Calculated properties

AgPO3 (P21/c), self-trapped hole; r2SCAN; energy gain upon self-trapping: 0.66 eV; energy level above the valence band maximum: 1.55 eV; energy cost of the lattice distortion: 0.89 eV
dolomite (calcium magnesium carbonate), Mg vacancy, growth conditions giving the lowest defect formation energy; r2SCAN with HSE06 band edges (remark: further charges may be stable); E$_{form}$ (E$_{F}$ at midgap): 0.43 eV
Mg0.857Zn0.143V2O6 (C2/m), random alloy; r2SCAN; formation energy per atom: -2.6 eV per atom
monoclinic Cu$_{3}$Ga$_{3}$Te$_{4}$Se$_{2}$ (#5), neutral Se vacancy, lattice site 2a (0 0.25 0), μ_Se at the Se-rich limit; r2SCAN+rVV10; formation energy before relaxation: 3.94 eV; net moment change: 0.0 μ_B